First-principles data

When neutral Al_Y (site 1 of 2) in monoclinic Y2ScAlN4 (yttrium scandium aluminum nitride) (#10) (32-atom supercell, referenced to the pure elements) is calculated with SevenNet-0 (machine-learned potential), the defect formation enthalpy ΔH_f is 1.56 eV.